DFT results

With scalar-relativistic LDA, we obtain for the Li + Ir system (two neutral atoms in free space) (lowest-energy electronic solution found, vs. two non-interacting atoms) (remark: not checked against measurements) an interatomic potential at 0.125 Å of 9560.5 eV, an interatomic potential at 0.15 Å of 6793.4 eV, an interatomic potential at 0.2 Å of 3746.5 eV, an interatomic potential at 0.25 Å of 2280.5 eV, an interatomic potential at 0.3 Å of 1492.2 eV and an interatomic potential at 0.35 Å of 1019.1 eV.
With r2SCAN, we obtain for w-Al0.67Sc0.33N:B with B at 16.7% of cation sites ((0001)-oriented film at 0% biaxial strain, single Al24Sc16B8N48 special quasirandom structure) (remark: not checked against measurements) a unit-cell parameter a of 3.221 Å and a unit-cell dimension along the c axis of 4.863 Å.
Calculations on a boron vacancy in zinc-blende boron arsenide (lowest-energy structure taken separately for each charge) with r2SCAN (remark: not checked against measurements) yield a trace of the relaxation volume tensor for q = -2, EF at the VBM of -1.6 Å³, a ΔV_rel (q = -2, EF = EC) of 0.6 Å³, a lowest (most negative or least positive) strain derivative of the formation energy among defect orientations, (001) biaxial tension, charge state -2, Fermi level at the valence band maximum of 4 meV/%, a biaxial strain coefficient of the defect formation energy ((001) plane, tensile positive), highest value over all orientations, charge state -2, Fermi energy at the valence-band edge of 59 meV/%, a strain sensitivity of the defect formation energy under [110] uniaxial tensile stress, signed minimum over orientations (q = -2, Fermi level at VBM) of 2 meV/% and a maximum strain derivative of the defect formation energy over orientations, uniaxial tension along [110], charge state -2, Fermi level at the VBM of 29 meV/%.
With RPBE, we obtain for the Σ = 3 (110)/(114)[1-10] asymmetrical tilt boundary in CsCl-type NiAl (remark: not checked against measurements) a work of separation of the interface of 2.84 J m⁻².
With PBEsol + Landauer transport, we obtain for the asymmetric Σ3 [1-10] tilt grain boundary with (55-7)/(-1-13) boundary planes in fcc Al (remark: the same calculation in r2SCAN missed its lab check; a lower structure may exist) an areal resistance of 0.240 fΩ m², a mean probability of electron backscattering into the (55-7) grain for incidence from that grain of 25.4 %, a mean probability of electron backscattering into the (-1-13) grain for incidence from that grain of 27.5 % and a Landauer conductance per unit area of 1.101 ×10¹⁵ S/m².
With r2SCAN ΔSCF on r2SCAN+rVV10 geometries, we obtain for a surface Mo atom (bonded to 10 Mo, and to C and W of the adsorbate; level with the adsorbate-free surface's top heavy atom) beside the adsorbed product of the step W(CO)6 → W(CO)5* + CO* on adsorbate-free Mo(110) (θ = 0.89 nm⁻²) (remark: its lab check passed, but had no case like this; the product may have lower forms) a Mo 3d5/2 core-electron binding energy (CEBE) from EF on a scale anchored to one measured line of 227.69 eV, a Mo 3d5/2 binding energy shift relative to the substrate peak of -0.20 eV, a Mo 3d5/2 XPS shift due to initial-state effects, measured from the substrate's own peak of -0.19 eV and a screening component of the substrate-referenced molybdenum 3d5/2 binding-energy shift of -0.01 eV.
Calculations on a Ga atom (neighbours O at 1.88, 1.88, 1.97 and 2.02 Å; H at 1.79 Å; nearest metal Zn at 2.94 Å; 1.53 Å from the defect) at an O vacancy holding one H (charge +1; as H on metal; the missing O was bonded to 2 In and 1 Ga; nearest metals Ga at 1.5 Å, In at 2.2 Å, In at 2.7 Å, Ga at 3.5 Å and Ga at 3.6 Å) in amorphous InGaZnO4 quenched at 270 K/ps with r2SCAN (remark: such values missed their lab check; a learned potential made the glass) yield a ⁷¹Ga quadrupolar coupling constant C_Q of 14.7 MHz and an electric field gradient asymmetry parameter of 0.85.
Calculations on a Hf atom (bonded to 4 Cl, and to N of the surface) of intact adsorbed HfCl4 on β-Si3N4(0001) termination carrying 6.0 NH2 + 6.0 NH per nm² (θ = 0.67 nm⁻²) with r2SCAN ΔSCF on r2SCAN+rVV10 geometries (remark: its lab check passed, but had no case like this; its calibration, in a metal, may not carry over; less sure, as electrons probably drifted into a level that the hole pulls down; less sure for a transition metal in a compound) yield a Hf 4f7/2 BE (vs. E_vac of the adsorbate-free surface, one-point calibration to experiment) of 21.63 eV.
Calculations on CCH2OH(ads) on Co(0001) with rev-vdW-DF2 yield a d(C_ads–Co_surf), shortest of 1.86 Å, a C–C bond length in the adsorbate of 1.50 Å, a maximum C–H bond distance in the adsorbate of 1.11 Å, a C–O bond length in the adsorbate of 1.43 Å and an O–H bond length in the adsorbate of 0.98 Å.
Calculations on the reaction O-H* + Hf(NEtMe)4 → O-Hf(NEtMe)3* + HNEtMe (Hf(NEtMe)4 = tetrakis(ethylmethylamido)hafnium) at a full inhibitor layer of aniline (bound by aniline + OH* → C6H6N* + H2O; 4.2 per nm²) on a-HfO2 with an OH site density of 6.7 sites/nm² (cell footprint 1.19 nm², gas pressure set to 10 Pa) with transition-state theory on rev-vdW-DF2//r2SCAN+rVV10 (remark: not checked against measurements; a surface atom is drawn up, over an unknown barrier; an unconfirmed saddle; crowded by its periodic images; one patch of a glass that a learned potential made; with estimated vibrations) yield an Arrhenius activation energy of the surface reaction starting from the adsorbed state at 250 °C of 2.22 eV and a log10 k_fwd (k_fwd in s⁻¹, adsorbed reactant) at 250 °C of -12.0.
Calculations on the gas-phase dissociative ionization e⁻ + GeMe3(NCO) → GeMe2(NCO) + CH3⁺ + 2 e⁻ with B2GP-PLYP-D3(BJ)//ωB97X-D3(BJ) (remark: not checked against measurements) yield a thermochemical onset at 0 K of 13.16 eV.
Calculations on a surface Rh atom (bonded to 9 Rh, and to O of the adsorbate; 0.1 Å above the adsorbate-free surface's top heavy atom; one of 2 alike) beside the adsorbed product of the step MoO2Cl2 → MoO2Cl* + Cl* on adsorbate-free Rh(111) (θ = 1.01 nm⁻²) with RPBE ΔSCF on r2SCAN+rVV10 geometries (remark: its lab check passed, but had no case like this; the product may have lower forms) yield a Rh 3d5/2 core-electron binding energy (CEBE) from EF on a scale anchored to one measured line of 307.06 eV and a Rh 3d5/2 binding energy shift relative to the substrate peak of -0.16 eV.